Computed values

r2SCAN+U predicts that MgZnNiTi3O9 [P3] has a mean Mg Bader volume of 4.7 Å³, a mean Zn Bader volume of 8.8 Å³, a mean Ni Bader volume of 8.9 Å³, a mean Ti Bader volume of 6.9 Å³ and a mean O Bader volume of 12.3 Å³.

r2SCAN+rVV10 predicts that C14H12N2O6 [P2_1/c] has a mean C Bader volume of 9.8 Å³, a mean H Bader volume of 5.8 Å³, a mean O Bader volume of 14.7 Å³ and a mean N Bader volume of 7.1 Å³.

r2SCAN meta-GGA predicts that FeIr6Zn [P4/mmm] has a mean Fe Bader volume of 8.9 Å³, a mean Ir Bader volume of 15.5 Å³ and a mean Zn Bader volume of 9.2 Å³.

r2SCAN meta-GGA gives Y7Ga2Te2 [Imm2] a mean Y Bader volume of 21.2 Å³, a mean Ga Bader volume of 38.1 Å³ and a mean Te Bader volume of 41.6 Å³.

r2SCAN meta-GGA gives Ca4Au2N [I4/mmm] a mean Ca Bader volume of 14.6 Å³, a mean Au Bader volume of 45.9 Å³ and a mean N Bader volume of 18.6 Å³.

r2SCAN meta-GGA gives Sr5Rh2Bi [I4/mcm] a mean Sr Bader volume of 23.8 Å³, a mean Rh Bader volume of 39.1 Å³ and a mean Bi Bader volume of 62.9 Å³.

r2SCAN meta-GGA predicts that LaAgIn2 [Cmcm] has a mean La Bader volume of 24.5 Å³, a mean Ag Bader volume of 24.0 Å³ and a mean In Bader volume of 26.1 Å³.

r2SCAN meta-GGA predicts that Li3Ho2BiSe6 [C2/m] has a mean Li Bader volume of 4.1 Å³, a mean Ho Bader volume of 15.9 Å³, a mean Bi Bader volume of 22.5 Å³ and a mean Se Bader volume of 35.6 Å³.

r2SCAN meta-GGA gives La2RhCu3Ge4 [P-4m2] a mean La Bader volume of 21.3 Å³, a mean Rh Bader volume of 19.8 Å³, a mean Cu Bader volume of 14.8 Å³ and a mean Ge Bader volume of 19.0 Å³.

r2SCAN+U+rVV10 gives Rb2MnCl4F2 [I4/mmm] a mean Rb Bader volume of 26.5 Å³, a mean Mn Bader volume of 7.5 Å³, a mean Cl Bader volume of 29.3 Å³ and a mean F Bader volume of 17.4 Å³.

r2SCAN+rVV10 predicts that Tl2Ca(CO3)2 [R-3m] has a mean Tl Bader volume of 26.2 Å³, a mean Ca Bader volume of 11.5 Å³, a mean C Bader volume of 3.3 Å³ and a mean O Bader volume of 14.8 Å³.

r2SCAN meta-GGA predicts that La2Al3Si4 [Cmce] has a mean La Bader volume of 21.2 Å³, a mean Al Bader volume of 9.4 Å³ and a mean Si Bader volume of 26.9 Å³.